GaAlN2 (space group P3m1), (10-10) surface; r2SCAN; E_surf 2.1 J/m2
CsTlCu2O2 (space group Pmmn, no. 59); r2SCAN+U; calculated minimum vertical gap between the valence and conduction bands 2.11 eV; calculated band gap with SOC 1.94 eV